DFT results

KNaNb2O6 [P4/mmm] by SevenNet-l3i5+D3(BJ) (machine-learned potential) -> energy of mixing from KNbO3 and NaNbO3 in the Pm-3m structure 0.450 meV/atom